Simulation summary

the aqueous cleavage of the Si-O bond of Si(OH)2-O in the ring Si(OH)2O(SiH2O) (a cluster model of strained SiO2) by OH⁻, 3 further explicit waters, etchant at 1 mol/L, associative path by ωB97M-V/C-PCM//B3LYP-D4 (remark: this method missed its lab check) → largest free energy barrier at 25 °C measured from the reactants or any preceding minimum 45.3 kJ mol⁻¹, base-10 logarithm of the per-bond Eyring rate in s⁻¹ at 25 °C and an etchant concentration of 1 mol L⁻¹ 4.9
H3PO4-mediated Ta–O bond scission in the Ta2O5 model cluster TaO(OH)2-OTaO(OH)2 in water, 1 M etchant, 3 more waters treated explicitly, bond from the metal to the incoming group forms first by ωB97M-V/SMD//B3LYP-D4 (remark: this method missed its lab check; the metal has fewer neighbors than in many solids, so may react far more easily than its film; the metal may hold too few waters; ωB97M-V's barriers on metals are below measured ones; forms with a further bridge, which can be much lower, were left out) → maximum Gibbs energy rise from the reactants or any on- or off-path minimum to a later transition state at 25 °C 56.7 kJ mol⁻¹, base-10 logarithm of the per-bond Eyring rate in s⁻¹ at 25 °C and an etchant concentration of 1 mol L⁻¹ 2.9
aqueous cleavage of the Ge-Si bond of Ge(OSiH3)3-SiH3 (a cluster model of SiGe under its native oxide) by water, extra explicit H2O: 3, medium: pure water, path: associative, not the lowest found by PBE0-D3(BJ)/SMD//B3LYP-D4 (remark: this method missed its lab check; ωB97M-V's barriers for Ge and SiGe are far above those from measured etch rates) → largest free energy barrier at 25 °C measured from the reactants or any preceding minimum 178.4 kJ mol⁻¹
Si-Si scission by HF2⁻(aq) (Si model cluster: Si(SiH3)2(OH)-SiH3), 2 added explicit waters, c(etchant) = 1 mol/L, along the associative path by ωB97M-V/SMD//B3LYP-D4 (remark: this method missed its lab check) → largest free energy barrier at 25 °C measured from the reactants or any preceding minimum 73.3 kJ mol⁻¹, base-10 logarithm of the per-bond Eyring rate in s⁻¹ at 25 °C and an etchant concentration of 1 mol L⁻¹ -0.1, common logarithm of the per-bond second-order rate constant k2 in L mol⁻¹ s⁻¹ (Eyring theory, 25 °C, infinite dilution) -0.1
acid hydrolysis of the Si–N bond in the silicon nitride cluster model Si(NH2)2F-NHSiH3 by H3O⁺ in aqueous solution, 1 further explicit water, etchant at 1 mol/L, an alternative to the lowest path found, associative path by ωB97M-V/SMD//B3LYP-D4 (remark: this method missed its lab check; with so few waters the separated reactants lie too high, so the etchant seems too reactive; ωB97M-V's Si-N barriers are far below those from measured etch rates) → largest free energy barrier at 25 °C measured from the reactants or any preceding minimum 82.4 kJ mol⁻¹
aqueous-phase reaction GeH(SiH3)2-GeH3 + H2O (Ge–Ge cleavage, SiGe cluster model), model with 3 extra explicit waters, reacting directly in pure water without forming an adduct by PBE0-D3(BJ)/SMD//B3LYP-D4 (remark: this method missed its lab check; ωB97M-V's barriers for Ge and SiGe are far above those from measured etch rates) → largest free energy barrier at 25 °C measured from the reactants or any preceding minimum 184.9 kJ mol⁻¹, log10 of the Eyring rate constant per bond (s⁻¹) in pure water at 25 °C -19.6
the aqueous oxidation of the Ge-Si bond of Ge(GeH3)(SiH3)(OH)-SiH3 (a cluster model of SiGe) by HO2⁻, 3 further explicit waters, etchant at 1 mol/L, multistep oxidation by PBE0-D3(BJ)/SMD//B3LYP-D4 (remark: this method missed its lab check; ωB97M-V's barriers for Ge and SiGe are far above those from measured etch rates) → largest free energy barrier at 25 °C measured from the reactants or any preceding minimum 39.5 kJ mol⁻¹, base-10 logarithm of the per-bond Eyring rate in s⁻¹ at 25 °C and an etchant concentration of 1 mol L⁻¹ 5.9
splitting of the silicon model compound SiH(OH)2-SiH3 at the Si-Si bond by the F⁻ anion in water, extra explicit waters: 3, etchant: 1 M, mechanism: associative, path: alternative to the lowest found by ωB97M-V/SMD//B3LYP-D4 (remark: this method missed its lab check) → largest free energy barrier at 25 °C measured from the reactants or any preceding minimum 42.5 kJ mol⁻¹
the aqueous cleavage of the Si-C bond of SiF3-CH(SiH3)2 (a cluster model of SiC or SiCO) by water, 3 further explicit waters, in pure water, associative path by ωB97M-V/SMD//B3LYP-D4 (remark: this method missed its lab check) → largest free energy barrier at 25 °C measured from the reactants or any preceding minimum 143.6 kJ mol⁻¹, log10 of the Eyring rate constant per bond (s⁻¹) in pure water at 25 °C -12.4
silicon nitride wet-etch step in which two HF molecules cleave the Si-N bond of the model cluster Si(NHSiH3)2F-NHSiH3 in water, extra explicit H2O: 3, etchant: 1 mol/L, preassociated, mechanism: associative by ωB97M-V/SMD//B3LYP-D4 (remark: this method missed its lab check; ωB97M-V's Si-N barriers are far below those from measured etch rates) → largest free energy barrier at 25 °C measured from the reactants or any preceding minimum 44.9 kJ mol⁻¹, log10 of the per-bond transition state theory rate in s⁻¹ at 25 °C with 1 M preformed etchant complex 4.9
the aqueous cleavage of the Ge-H bond of GeH(GeH3)2-H (a cluster model of germanium) by HF with HCl, 3 further explicit waters, etchant at 1 mol/L, its parts already together, direct path with no adduct by ωB97M-V/SMD//B3LYP-D4 (remark: this method missed its lab check; ωB97M-V's barriers for Ge and SiGe are far above those from measured etch rates) → largest free energy barrier at 25 °C measured from the reactants or any preceding minimum 120.6 kJ mol⁻¹, log10 of the per-bond transition state theory rate in s⁻¹ at 25 °C with 1 M preformed etchant complex -8.3
HF2⁻-induced splitting of the Zr–N bond in the oxidized zirconium nitride surface model Zr(OH)3-NH2 under aqueous conditions, 1 M etchant, 3 more waters treated explicitly, bond from the metal to the incoming group forms first by r2SCAN-D4/SMD//B3LYP-D4 (remark: this method missed its lab check; the metal has fewer neighbors than in many solids, so may react far more easily than its film; the metal may hold too few waters; ωB97M-V's barriers on metals are below measured ones) → largest free energy barrier at 25 °C measured from the reactants or any preceding minimum 41.7 kJ mol⁻¹, base-10 logarithm of the per-bond Eyring rate in s⁻¹ at 25 °C and an etchant concentration of 1 mol L⁻¹ 5.5
OH⁻-induced splitting of Ga(OH)2(H2O)-PH2 (GaP model cluster) at its Ga–P bond under aqueous conditions, 1 M etchant, +2 explicit H2O, hydrolytic cleavage by ωB97M-V/SMD//B3LYP-D4 (remark: this method missed its lab check; the metal has fewer neighbors than in many solids, so may react far more easily than its film; the metal may hold too few waters; ωB97M-V's barriers on metals are below measured ones) → largest free energy barrier at 25 °C measured from the reactants or any preceding minimum 94.2 kJ mol⁻¹, base-10 logarithm of the per-bond Eyring rate in s⁻¹ at 25 °C and an etchant concentration of 1 mol L⁻¹ -3.7
aqueous-phase scission of the Si-O linkage by H3PO4 in the Si(CH3)(OH)2-OSi(OH)3 cluster representing a low-κ SiCOH dielectric, with 3 extra explicit water molecules and 1 M etchant, via a direct route with no adduct, other than the lowest route identified by PBE0-D3(BJ)/SMD//B3LYP-D4 (remark: this method missed its lab check) → largest free energy barrier at 25 °C measured from the reactants or any preceding minimum 82.8 kJ mol⁻¹
Si-N cleavage reaction in silicon nitride wet etching by aqueous NH2O⁻ (model cluster Si(OH)3-N(SiH3)2), 3 added explicit waters, c(etchant) = 1 mol/L, along the associative path by PBE0-D3(BJ)/SMD//B3LYP-D4 (remark: this method missed its lab check; ωB97M-V's Si-N barriers are far below those from measured etch rates) → largest free energy barrier at 25 °C measured from the reactants or any preceding minimum 78.9 kJ mol⁻¹, base-10 logarithm of the per-bond Eyring rate in s⁻¹ at 25 °C and an etchant concentration of 1 mol L⁻¹ -1.0
the aqueous oxidation of the Ge-Ge bond of GeH2F-GeH3 (a cluster model of germanium) by peracetic acid, 3 further explicit waters, etchant at 1 mol/L, multistep oxidation by ωB97M-V/C-PCM//B3LYP-D4 (remark: this method missed its lab check; probably too high, as this functional overestimates saddles with a long O-O bond; ωB97M-V's barriers for Ge and SiGe are far above those from measured etch rates) → largest free energy barrier at 25 °C measured from the reactants or any preceding minimum 133.7 kJ mol⁻¹, base-10 logarithm of the per-bond Eyring rate in s⁻¹ at 25 °C and an etchant concentration of 1 mol L⁻¹ -10.6
HF2⁻-induced splitting of Si(OSiH3)2F-OSiH3 (SiO2 model cluster) at its Si–O bond under aqueous conditions, 3 additional H2O treated explicitly, etchant at 1 mol dm⁻³, associative route as a second alternative to the lowest found by PBE0-D3(BJ)/SMD//B3LYP-D4 (remark: this method missed its lab check) → largest free energy barrier at 25 °C measured from the reactants or any preceding minimum 58.7 kJ mol⁻¹
aqueous cleavage of the Si-Si bond of SiH3-SiH3 (a cluster model of silicon) by water (helped by NH3), 3 added explicit waters, c(etchant) = 1 mol/L, along the associative path by r2SCAN-D4/SMD//B3LYP-D4 (remark: this method missed its lab check) → largest free energy barrier at 25 °C measured from the reactants or any preceding minimum 83.0 kJ mol⁻¹, base-10 logarithm of the per-bond Eyring rate in s⁻¹ at 25 °C and an etchant concentration of 1 mol L⁻¹ -1.7
Si-N bond scission by aqueous H3PO4 in Si(NH2)F2-NH2 (a model cluster for Si3N4), extra explicit waters: 3, etchant: 1 M, mechanism: associative, path: alternative to the lowest found by r2SCAN-D4/SMD//B3LYP-D4 (remark: this method missed its lab check; ωB97M-V's Si-N barriers are far below those from measured etch rates) → largest free energy barrier at 25 °C measured from the reactants or any preceding minimum 56.5 kJ mol⁻¹
the aqueous cleavage of the Si-C bond of Si(OH)2F-CH2SiH3 (a cluster model of SiC or SiCO) by HF, 3 further explicit waters, etchant at 1 mol/L, an alternative to the lowest path found, associative path by DLPNO-CCSD(T)/CBS//B3LYP-D4 plus ωB97M-V/SMD solvation (remark: this method missed its lab check) → largest free energy barrier at 25 °C measured from the reactants or any preceding minimum 163.4 kJ mol⁻¹
Si–Si scission by aqueous HF/H3O⁺ in SiH(SiH3)2-SiH3 (Si cluster model), microsolvated by 3 additional waters, 1 M etchant with its components preassociated, direct no-adduct channel other than the lowest identified by LC-ωPBE-D3(BJ)/SMD//B3LYP-D4 (remark: this method missed its lab check) → largest free energy barrier at 25 °C measured from the reactants or any preceding minimum 162.3 kJ mol⁻¹
the aqueous cleavage of the Ge-H bond of Ge(SiH3)3-H (a cluster model of SiGe) by F⁻, 3 further explicit waters, etchant at 1 mol/L, an alternative to the lowest path found, direct path with no adduct by PBE0-D3(BJ)/SMD//B3LYP-D4 (remark: this method missed its lab check; ωB97M-V's barriers for Ge and SiGe are far above those from measured etch rates) → largest free energy barrier at 25 °C measured from the reactants or any preceding minimum 187.2 kJ mol⁻¹
aqueous-phase reaction in which HO2⁻ oxidizes the Ge-Ge bond of the germanium model cluster GeH(GeH3)2-GeH3, 3 additional explicit water molecules, 1 M etchant, single-step oxidation by LC-ωPBE-D3(BJ)/SMD//B3LYP-D4 (remark: this method missed its lab check; ωB97M-V's barriers for Ge and SiGe are far above those from measured etch rates) → largest free energy barrier at 25 °C measured from the reactants or any preceding minimum 150.8 kJ mol⁻¹, base-10 logarithm of the per-bond Eyring rate in s⁻¹ at 25 °C and an etchant concentration of 1 mol L⁻¹ -13.6
aqueous-phase scission of the Si-C linkage by HF in the Si(CH3)3-CH3 cluster representing a low-κ SiCOH dielectric, microsolvated by 3 additional H2O, c(etchant) = 1 mol/L, direct path without an adduct by ωB97M-V/SMD//B3LYP-D4 (remark: this method missed its lab check) → largest free energy barrier at 25 °C measured from the reactants or any preceding minimum 161.2 kJ mol⁻¹, base-10 logarithm of the per-bond Eyring rate in s⁻¹ at 25 °C and an etchant concentration of 1 mol L⁻¹ -15.4, common logarithm of the per-bond second-order rate constant k2 in L mol⁻¹ s⁻¹ (Eyring theory, 25 °C, infinite dilution) -15.4